compound  symmetry  case  theory  remark  result
La dopant on the Al sublattice at the (10-10)-plane 180° domain wall in wurtzite AlN  -  zigzag-type IDB*, defect charge state 0, defect coverage of one per 93 Å² of wall  r²SCAN+rVV10  -  smallest La bond length, most stable domain-wall configuration 2.26 angstrom; Bader charge of La at its most stable site at the domain wall 1.79 e; shortest bond length of La in the energetically favoured domain 2.26 angstrom; Bader charge of La in its preferred domain 1.79 e
gaseous SrF2⁻  -  doublet, anion of: strontium difluoride  ωB97X-D3(BJ)  -  ω_1 (harmonic, 3 modes in ascending order) 108 cm-1; ω_2 (harmonic, 3 modes in ascending order) 404 cm-1; ω_3 (harmonic, 3 modes in ascending order) 406 cm-1
formation of SiF(SiH<sub>3</sub>)<sub>2</sub>(OSiH<sub>3</sub>) and H<sub>2</sub>O from SiF(SiH<sub>3</sub>)<sub>3</sub> and H<sub>2</sub>O<sub>2</sub> in aqueous solution  -  1 M undissociated species in pure water, implicit solvent only  LC-ωPBE-D3(BJ)/SMD//B3LYP-D4  checked against only a few measurements  free energy of reaction ΔG<sub>r</sub> (T = 25 °C) -506.5 kJ/mol
bond scission of adsorbed CCHCHCCHO that gives CCHCHCCO* and H* on rhodium (211)  -  -  optB88-vdW//rev-vdW-DF2  not checked against measurements  reaction energy E<sub>rxn</sub>, non-interacting separate adsorbates -0.01 eV
Zr6PtSb2  P-62m  r2SCAN structure  r²SCAN + Boltzmann transport with a constant mean free path  not checked against measurements  orbital magnetoresistance with the field perpendicular to the current (three-axis average, field × mean free path = 100 T nm) 1.0 %; orbital magnetoresistance with the field perpendicular to the current (three-axis average, field × mean free path = 1000 T nm) 41 %; longitudinal orbital MR ratio [ρ(B) − ρ(0)]/ρ(0) at Bℓ = 100 T nm, three-axis mean 0.58 %; longitudinal orbital MR ratio [ρ(B) − ρ(0)]/ρ(0) at Bℓ = 1000 T nm, three-axis mean 22 %
La-doped wurtzite Al<sub>0.83</sub>Sc<sub>0.17</sub>N with La on 12.5% of cation sites  -  unstressed, disorder represented by a single Al<sub>34</sub>Sc<sub>8</sub>La<sub>6</sub>N<sub>48</sub> quasirandom cell  DFT-LDA  -  piezoelectrically stiffened longitudinal sound velocity along the c axis 8.00 km s⁻¹
α-cristobalite SiO<sub>2</sub>(101) surface with 4.9 single silanol groups per nm²  -  C atom (in CH4AlO; bonded to 3 H and Al) of the adsorbed product of the step O-AlMe2* + H2O → O-AlMe(OH)* + CH4 (earlier: AlMe3 monomer binds at O-H and loses Me as CH4), surface coverage 0.61 nm⁻²  PBEsol ΔSCF on r²SCAN+rVV10 geometries  not checked against measurements; the product may have lower forms  C 1s core-level shift (CLS) referenced to C coordinated by 3 H and Al in the free AlMe3 molecule -0.34 eV
wurtzite GaN with Nd on 16.7% of the cation sites  -  stress-free, one quasi-random Ga40Nd8N48 cell, single domain  r2SCAN meta-GGA  not checked against measurements  33 component of the piezoelectric stress tensor e 0.96 C m⁻²; 31 component of the piezoelectric stress tensor e -0.50 C m⁻²; 15 component of the piezoelectric stress tensor e -0.37 C m⁻²; clamped-film piezoelectric coefficient e<sub>31</sub>,f -0.85 C m⁻²
non-crystalline InGaZnO<sub>4</sub>  -  reaction Ga-O + H2 → Ga-H + H-O of one molecule with one Ga-O bond, at one 1.86 Å bond picked as typical, with the attacked Ga bonded to 4 O, and the leaving O to 2 Ga, 1 Zn and 1 In at angles of 83°, 98° and 116° to the bond  PBE0-D3(BJ) on r²SCAN+rVV10 geometries  a learned potential made the glass; reducing the cations instead may be far more favourable; the attacked bond doesn't fully break  theoretical Γ-point band gap of the cell at the transition state 3.29 eV; theoretical Γ–Γ gap of the periodic cell in the product configuration 3.54 eV
β-Si3N4(0001) with 6.0 OH and 6.0 NH per nm²  -  bis(acetylacetonato)dioxomolybdenum adsorbed, 1.50 nm² cell  transition-state theory on ωB97M-V//r²SCAN+rVV10  not checked against measurements; the slab has a lower form  Arrhenius parameter E<sub>a</sub> of molecular desorption at 250 °C 1.29 eV; log10 of the first-order rate constant for molecular desorption in s⁻¹ at 150 °C 4.1; log10 of the first-order rate constant for molecular desorption in s⁻¹ at 250 °C 7.1; log10 of the first-order rate constant for molecular desorption in s⁻¹ at 350 °C 9.1; log10 of the first-order rate constant for molecular desorption in s⁻¹ at 450 °C 10.5
face-centered cubic Co  -  P<sub>Co</sub>  RPBE  -  m<sub>loc</sub> (solute) 0.0 μ_B; change in total magnetic moment due to the defect -3.0 μ_B
pristine Mo(110) compared with an amorphous Si<sub>3</sub>N<sub>4</sub> surface carrying 4.3 NH<sub>2</sub> and 4.3 NH groups per nm²  -  initial uptake of (diisopropylamino)silane after the inhibitor (dimethylamino)trimethylsilane (100 Pa; a layer with a one-molecule gap in each cell wherever it stays), precursor partial pressure 10 Pa  transition-state theory on optB88-vdW//r²SCAN+rVV10 (no better than guessing on published processes)  r2SCAN+rVV10 missed its lab check on sticking probabilities; first steps on ideal surfaces, not a film's selectivity; one patch of a glass that a learned potential made; the slab has a lower form; this approach missed its lab check on selectivity; uptake on Mo(110) may be too high; uptake on Si3N4 may be too low  orders of magnitude by which uptake on Mo(110) is faster than on Si<sub>3</sub>N<sub>4</sub> at 150 °C 11.4; orders of magnitude by which uptake on Mo(110) is faster than on Si<sub>3</sub>N<sub>4</sub> at 250 °C 10.4; orders of magnitude by which uptake on Mo(110) is faster than on Si<sub>3</sub>N<sub>4</sub> at 350 °C 9.8
free-standing Hf<sub>0.5</sub>Zr<sub>0.5</sub>O<sub>2</sub> slab (parent phase: tetragonal P42/nmc, orientation: (101), cation layers: 5)  -  indexed using lattice parameters 3.6, 3.6 and 5.2 Å, alternating planes of hafnium and zirconium, uptake of 1 H<sub>2</sub>O per 45 Å² cell on each face  one-shot HSE06 on r²SCAN+rVV10 orbitals and geometries  this method missed its lab check; sensitive to the arrangement of H; the k-mesh can miss a band edge  ionization energy (IE) from the bulk VBM to the higher of the two faces' vacuum levels 7.95 eV; IP (bulk VBM, lower-vacuum-level side) 7.91 eV
a free-standing (-101) film of 8 cation layers cut from monoclinic (P21/c) ZrO2  -  with 1 × (O replaced by NH) on each face per 35 Å² cell  HSE06 on r²SCAN+rVV10 geometries  not checked against measurements; sensitive to the arrangement of H  absolute value of the vacuum-level discontinuity across the film 0.00 eV; ionisation potential shift relative to the clean slab (measured from the bulk valence band maximum, averaged over the two faces) -0.33 eV
ionizing electron–V(SH)<sub>4</sub> collision producing V(SH)<sub>3</sub> + SH⁺ + 2e in the gas phase  -  -  ωB97M-V//ωB97X-D3(BJ)  not checked against measurements; unsure, as CCSD(T) disagrees  thermochemical threshold at 0 K 12.75 eV
bare TiN(100)  -  reaction Ta(NMe2)5 → C10H29N5Ta* + H* (by C-H scission, with the H going to the surface's N; Ta(NMe2)5 = pentakis(dimethylamido)tantalum), 1.16 nm² cell  RPBE//r²SCAN+rVV10  r2SCAN+rVV10 missed its lab check on barriers; crowded by its periodic images  E<sub>a</sub> from the adsorbed state 1.16 eV; energy of the transition state with respect to the separated reactants 3.49 eV